Simulation summary

Formula; Functional; Remark; Result
amorphous H19O10Si71 (mass density 2.207 g cm⁻³); r2SCAN+rVV10; a learned potential made the glass; "harmonic heat capacity (500 K) 0.952 J/(g K); harmonic heat capacity (600 K) 0.992 J/(g K)"
amorphous In0.72Zn0.28O1.36; r2SCAN+rVV10; a learned potential made the glass; "harmonic heat capacity (500 K) 0.440 J/(g K); harmonic heat capacity (600 K) 0.451 J/(g K)"
amorphous Al89Si11 oxynitride with 50% N; r2SCAN+rVV10; a learned potential made the glass; "harmonic heat capacity (100 K) 0.193 J/(g K); harmonic heat capacity (150 K) 0.364 J/(g K); harmonic heat capacity (200 K) 0.521 J/(g K); harmonic heat capacity (250 K) 0.654 J/(g K); harmonic heat capacity (300 K) 0.760 J/(g K); harmonic heat capacity (400 K) 0.910 J/(g K)"
amorphous B20Co51Fe29; r2SCAN meta-GGA; a learned potential made the glass; "harmonic heat capacity (500 K) 0.487 J/(g K); harmonic heat capacity (600 K) 0.495 J/(g K)"
amorphous Si0.58Y0.37Al0.05OxNy (N/(N+O) = 0.44); r2SCAN+rVV10; a learned potential made the glass; "harmonic heat capacity (500 K) 0.697 J/(g K); harmonic heat capacity (600 K) 0.735 J/(g K)"
amorphous B10Co18Fe72; r2SCAN meta-GGA; a learned potential made the glass; "harmonic heat capacity (500 K) 0.460 J/(g K); harmonic heat capacity (600 K) 0.466 J/(g K)"
amorphous B26Ta14Zr60; r2SCAN meta-GGA; a learned potential made the glass; "harmonic heat capacity (100 K) 0.166 J/(g K); harmonic heat capacity (150 K) 0.209 J/(g K); harmonic heat capacity (200 K) 0.235 J/(g K); harmonic heat capacity (250 K) 0.252 J/(g K); harmonic heat capacity (300 K) 0.263 J/(g K); harmonic heat capacity (400 K) 0.277 J/(g K)"
amorphous Ga12Ge46Sb11Se31; r2SCAN+rVV10; a learned potential made the glass; "harmonic heat capacity (500 K) 0.307 J/(g K); harmonic heat capacity (600 K) 0.309 J/(g K)"
amorphous Zr0.43Si0.29Y0.28O1.86; r2SCAN+rVV10; a learned potential made the glass; "harmonic heat capacity (100 K) 0.197 J/(g K); harmonic heat capacity (150 K) 0.305 J/(g K); harmonic heat capacity (200 K) 0.389 J/(g K); harmonic heat capacity (250 K) 0.453 J/(g K); harmonic heat capacity (300 K) 0.501 J/(g K); harmonic heat capacity (400 K) 0.566 J/(g K)"
amorphous Sb15Se60Si25; r2SCAN+rVV10; a learned potential made the glass; "harmonic heat capacity (500 K) 0.331 J/(g K); harmonic heat capacity (600 K) 0.334 J/(g K)"
amorphous Ge19Se81; r2SCAN+rVV10; a learned potential made the glass; "harmonic heat capacity (500 K) 0.314 J/(g K); harmonic heat capacity (600 K) 0.316 J/(g K)"
amorphous Si70H30 at 1.919 g/cm³; r2SCAN+rVV10; a learned potential made the glass; "harmonic heat capacity (500 K) 1.01 J/(g K); harmonic heat capacity (600 K) 1.06 J/(g K)"
amorphous Hf0.31Zr0.24Mg0.23Al0.22O1.66; r2SCAN+rVV10; a learned potential made the glass; "harmonic heat capacity (500 K) 0.505 J/(g K); harmonic heat capacity (600 K) 0.524 J/(g K)"
amorphous Sb56Ge8S36; r2SCAN+rVV10; a learned potential made the glass; "harmonic heat capacity (100 K) 0.201 J/(g K); harmonic heat capacity (150 K) 0.239 J/(g K); harmonic heat capacity (200 K) 0.258 J/(g K); harmonic heat capacity (250 K) 0.269 J/(g K); harmonic heat capacity (300 K) 0.275 J/(g K); harmonic heat capacity (400 K) 0.282 J/(g K)"
amorphous Ta0.54Lu0.35Al0.11O2.04; r2SCAN+rVV10; a learned potential made the glass; "harmonic heat capacity (500 K) 0.344 J/(g K); harmonic heat capacity (600 K) 0.357 J/(g K)"
amorphous In77Sn18Zr5 oxide; r2SCAN+rVV10; a learned potential made the glass; "harmonic heat capacity (500 K) 0.423 J/(g K); harmonic heat capacity (600 K) 0.435 J/(g K)"
amorphous Al76Zr18Si6 oxide; r2SCAN+rVV10; a learned potential made the glass; "harmonic heat capacity (500 K) 0.849 J/(g K); harmonic heat capacity (600 K) 0.892 J/(g K)"
amorphous S43Sb19Se38; r2SCAN+rVV10; a learned potential made the glass; "harmonic heat capacity (100 K) 0.243 J/(g K); harmonic heat capacity (150 K) 0.293 J/(g K); harmonic heat capacity (200 K) 0.320 J/(g K); harmonic heat capacity (250 K) 0.336 J/(g K); harmonic heat capacity (300 K) 0.346 J/(g K); harmonic heat capacity (400 K) 0.357 J/(g K)"
amorphous B16Co59Y25; r2SCAN meta-GGA; a learned potential made the glass; "harmonic heat capacity (100 K) 0.234 J/(g K); harmonic heat capacity (150 K) 0.303 J/(g K); harmonic heat capacity (200 K) 0.341 J/(g K); harmonic heat capacity (250 K) 0.365 J/(g K); harmonic heat capacity (300 K) 0.380 J/(g K); harmonic heat capacity (400 K) 0.397 J/(g K)"
amorphous Al56B22Y22 oxide; r2SCAN+rVV10; a learned potential made the glass; "harmonic heat capacity (100 K) 0.224 J/(g K); harmonic heat capacity (150 K) 0.365 J/(g K); harmonic heat capacity (200 K) 0.484 J/(g K); harmonic heat capacity (250 K) 0.581 J/(g K); harmonic heat capacity (300 K) 0.658 J/(g K); harmonic heat capacity (400 K) 0.767 J/(g K)"
amorphous (In2O3)0.633(SnO2)0.13(ZnO)0.237; r2SCAN+rVV10; a learned potential made the glass; "harmonic heat capacity (500 K) 0.428 J/(g K); harmonic heat capacity (600 K) 0.439 J/(g K)"
amorphous Fe64Ni18B10Ta8; r2SCAN meta-GGA; a learned potential made the glass; "harmonic heat capacity (500 K) 0.387 J/(g K); harmonic heat capacity (600 K) 0.392 J/(g K)"
amorphous Si0.84Na0.16O1.76; r2SCAN+rVV10; a learned potential made the glass; "harmonic heat capacity (500 K) 0.986 J/(g K); harmonic heat capacity (600 K) 1.05 J/(g K)"
amorphous Se5Si32Te63; r2SCAN+rVV10; a learned potential made the glass; "harmonic heat capacity (500 K) 0.259 J/(g K); harmonic heat capacity (600 K) 0.262 J/(g K)"